HSE06 hybrid DFT run on rutile (TiO2), (001)-oriented surface, 4.4 Å thick film finished: electron affinity (EA) = 3.35 eV; vs experiment: TiO2 (rutile, P42/mnm): electron affinity 3.9 eV (approximate)